Calculated properties

At the LDA level, Cd4HgS5 (R3m) (remark: doubtful: the gap is so narrow that the bands may be inverted) shows a mean electron mass of 0.04 electron masses.
At the PBE level, a 2D form of HfSn2Se6 (C2/m) (2-layer-thick film) shows a mean electron mass of 0.77 electron masses.
At the rev-vdW-DF2 level, Sn2P2IBr (Cm) shows a mean electron mass of 0.36 electron masses.
At the PBE level, Mg6S4TeSe (P3) shows a mean electron mass of 0.25 electron masses.